First-principles data

LaAl2Si2 (No. 164), neutral point defect Al_i, supercell size: 45 atoms, reference: pure elements
functional: PBEsol
energy of formation: 0.40 eV

ZrB12 (Fm-3m), (001) surface, 11.0 Å film
functional: LDA
remark: doubtful: it includes the strain energy of another functional's geometry
E_surf: 4.05 J m⁻²

TiMoC (R3m), neutral C vacancy (site 2 of 2), 24-atom cell
functional: r²SCAN+SOC
DOS near E_F (about ±0.4 eV): 0.693 states/eV per atom

LaPtAuSi2 (P4/nmm), (100) surface, 12.9 Å film
functional: optB86b-vdW
DOS near E_F (about ±0.2 eV): 0.497 states/eV per atom

CaBi2O4 (Fdd2), (010) surface, 14.9 Å film
functional: PBEsol
E_surf: 0.52 J m⁻²

In3NSb2 (No. 119), neutral point defect V_In (next to 2 N), 30-site supercell
functional: PBEsol
DOS near E_F (about ±0.4 eV): 0.302 states/eV per atom

InAl5(110) surface (No. 123), 4.2 Å thick layer
functional: HSE03
work function: 4.32 eV

Sr2CaAu4Ga3 (No. 115), neutral point defect V_Sr, 30-site supercell
functional: PBEsol
DOS near E_F (about ±0.4 eV): 0.482 states/eV per atom

Sr4IrO6 (No. 167), point defect As_O, substituted fraction x = 1/24
functional: r²SCAN
theoretical maximum gap around the Fermi energy: 1.060 eV
theoretical highest occupied to lowest unoccupied eigenvalue gap: 0.000 eV

La3FeC3(001) surface (No. 63), 8.2 Å thick layer
functional: HSE12s
net spin moment: 0.30 Bohr magnetons per atom

Sn6AsTe3S2 (No. 12)
functional: r²SCAN
unit cell dimension a: 7.429 Å
b-axis lattice constant: 12.95 Å
c lattice constant: 7.404 Å
density: 6.110 g/cm^3
avg. NN distance r_NN: 2.945 Å
interaxial angle β in the conventional cell: 109.7 °

Ti5Sb3 (I4/mcm), (101) surface, 7.2 Å film
functional: HSE06
DOS near E_F (about ±0.2 eV): 0.509 states/eV per atom

MoRhPt (I4mm), (110) surface, 9.7 Å film
functional: BEEF-vdW
DOS near E_F (about ±0.2 eV): 1.135 states/eV per atom

KLiTlSb(11-20) surface (No. 160), 4.7 Å thick layer
functional: r²SCAN
electron affinity χ: 2.68 eV

LaLu3O4Bi4S8 (I4mm)
functional: HSE06+D3(BJ)
theoretical band gap E_g: 1.24 eV

MgTi3O6 (No. 148)
functional: LDA
remark: doubtful: it includes the strain energy of another functional's geometry
ΔH_f: -3.26 eV/atom